Computed values

At the transition-state theory on ωB97M-V//PBE0-D3(BJ) level, the gas-phase reaction Mo(NEt2)4 → MoH(NEt2)3 + EtN=CHMe (remark: not checked against measurements; the saddle lies below the separated products; a ground state's spin is unsure; the products need a change of spin) shows a log10 of the first-order rate coefficient at the high-pressure limit, in s⁻¹, at 200 °C of -0.8, a log10 of the first-order rate coefficient at the high-pressure limit, in s⁻¹, at 300 °C of 1.7 and a log10 of the first-order rate coefficient at the high-pressure limit, in s⁻¹, at 400 °C of 3.5.

At the hybrid DFT (HSE06) level, an interface-adjacent H interstitial in the Al2O3/GaN(0001) heterostructure (3.7 Å into the amorphous Al2O3 from interface 1, the Ga face, (0001), of GaN against Al2O3, bonded to 1 O at charge +1, bonded to 2 Al at charge -1) (remark: one site in one model; this method missed its lab check) shows an A_iso(1H) of the atom with the highest spin population, q = 0 of 814.7 MHz.

According to r2SCAN+rVV10, a shorted capacitor of wurtzite AlN (0001) between Cu(110) electrodes (8 cation planes thick, fcc Cu strained to fit the film, abrupt single-domain model, at the interface that the polarization points away from) (remark: not checked against measurements) has a number of contacts from film N to electrode Cu, normalized by interface area of 13.2 per nm², a shortest N(film)–Cu(electrode) distance of 1.92 Å, a mean contact distance between the film's nitrogen and the electrode's copper atoms of 2.03 Å, a number of contacts from film Al to electrode Cu, normalized by interface area of 19.2 per nm², a shortest Al(film)–Cu(electrode) distance of 2.54 Å and a mean contact distance between the film's aluminum and the electrode's copper atoms of 2.81 Å.

According to r2SCAN+rVV10, one Ne atom in amorphous Si3N4 (at one cell's lowest site, centred 2.43 Å from the nearest atom of the undisturbed glass, closest contact Ne to N 2.50 Å) (remark: not checked against measurements; a learned potential made the glass) has an E(host + dissolved gas) − E(host) − E(free gas) of 0.27 eV and a zero-point correction to the dissolution energy of 0.03 eV.

According to HSE06 on r2SCAN geometries, Si-site-doped SiGe (F-43m) with 8.7×10²⁰ B atoms per cm³ (3.7% of that sublattice) (ordered alloy, periodic array of neutral dopants, at the undoped r2SCAN lattice, no spin-orbit coupling) (remark: not checked against measurements) has a Fermi level position below the valence band maximum of 0.334 eV and a depth of E_F below the CB edge of 1.384 eV.

At the RPBE//rev-vdW-DF2 level, the elementary step *Al(CH3CH(CH2)CH3)Cl → *Al(CH3CH(CH2)CH3) + *Cl on the Al termination of γ-TiAl(110) (remark: this method puts whole depositions too far uphill) shows a reaction energy with each species adsorbed separately of 0.09 eV.

According to DFT (r2SCAN), a vanadium interstitial in diamond-cubic Ge (Fd-3m, No. 227) (net spin 3 μB at charge +2 and 4 μB at charge +1) (remark: from an extrapolated curve; such barriers missed their lab check, and real ones can be far lower) has a height of the crossing point above the initial-state minimum in the configuration coordinate diagram, electron capture at q = +2 of 1.38 eV.

At the HSE06 on r2SCAN+rVV10 geometries level, P21/c ZrO2 with 9.38% of the cations replaced by Mg, charge-balanced by O vacancies at 4.69% site concentration (stress-free, one quasi-random Zr29Mg3O61 cell) (remark: not checked against measurements; a more distorted form of the stress-free polar phase is lower) shows an energy relative to the polar orthorhombic Pca2_1 phase of -56.6 meV per formula unit.

At the r2SCAN+rVV10 level, a shorted BaTiO3 FeCAP (P4mm phase, (001) orientation) with SrO-terminated SrRuO3(001) on both sides (17 cation planes thick, ending in TiO2, cubic perovskite SrRuO3 strained to fit the film, abrupt single-domain model, with Hf in place of all the outermost cations at its top interface, polarized away from the top interface, at the interface that the polarization points away from) (remark: not checked against measurements) shows a d_int (last cation plane of the film to first plane of the electrode) of 2.12 Å, a Δz_buckling (first electrode layer) of 0.06 Å, a Bader charge summed over the near half of the electrode, per interface area of 1.40 e/nm², a mean Bader charge on the outermost oxygen atoms of the film of -1.37 e and a maximum protrusion of film oxygen beyond the film's outermost cations of 0.19 Å.

According to optB88-vdW//r2SCAN+rVV10, bis(cyclopentadienyl)dimethylhafnium adsorbed on a full inhibitor layer of butanal (bound by butanal → C4H7O* + ½ H2; 4.0 per nm²) on bare W(110) (1.48 nm² cell) (remark: not checked against measurements) has a molecular adsorption energy, E(surface + molecule) − E(surface) − E(molecule) of -0.65 eV.

According to LC-ωPBE-D3(BJ)/SMD//B3LYP-D4 with no outer waters, the aqueous equilibrium [Co(H2O)6]²⁺ + H2NSO3⁻ ⇌ [Co(H2NSO3)(H2O)5]⁺ + H2O (ligand, in any protonation state: sulfamate) (remark: the same calculation in ωB97M-V/SMD missed its lab check; the method's mean absolute error on like measurements is 8.8 log units) has a log10 of the stability constant at 25 °C of 3.1.

At the r2SCAN+rVV10//rev-vdW-DF2 level, the reaction MoO2(acac)2(g) + Zn(C2H5)2(g) → Mo(s) + Zn(g) + CHCCCH(g) + 2 C2H4(g) + 6 CO(g) + 7 H2(g) (acac: acetylacetonate) (remark: this method missed its lab check, putting depositions too far uphill) shows an electronic energy change of the reaction, ΔE of 19.07 eV, a Gibbs free energy of reaction at 200 °C and 1 bar partial pressure of each gas of 7.01 eV, a Gibbs free energy of reaction at 300 °C and 1 bar partial pressure of each gas of 4.91 eV and a Gibbs free energy of reaction at 400 °C and 1 bar partial pressure of each gas of 2.81 eV.

According to r2SCAN+rVV10, a Hf adatom on bare TiN(100) (remark: this method missed its lab check on barriers; the program warned about an electronic state) has a surface migration energy by the hopping mechanism, easiest direction of 0.337 eV.

According to RPBE, sulfur at the coincidence-lattice interface of copper (111) with the tantalum-terminated (0001) face of WC-type TaN (one solute atom per 0.66 nm², matched at 4:3 surface cells, rotated by 30°, TaN strained by -0.6% and -0.6%) (remark: not checked against measurements; an idealized interface, with no sites tried inside the TaN) has a solute segregation energy to the lowest-energy site from a substitutional site in bulk Cu (negative if bound) of -1.08 eV.

According to r2SCAN-D4/SMD//B3LYP-D4 with no outer waters and a literature proton hydration energy, the dissociation C4H6O6 ⇌ C4H5O6⁻ + H⁺ in water (ligand, in any protonation state: L-tartrate) (remark: the same calculation in ωB97M-V/SMD missed its lab check; the method's mean absolute error on like measurements is 3.4 log units) has a −log₁₀ K_a (T = 25 °C) of 3.1.

According to r2SCAN+rVV10, Ni_4/α-cristobalite SiO2(101) with 4.9 single Si–OH groups per nm² (remark: this method missed its lab check; reactions weren't searched for, so a lower one may exist) has an energy of the surface-bond-breaking configuration relative to the lowest-energy intact configuration of -1.06 eV.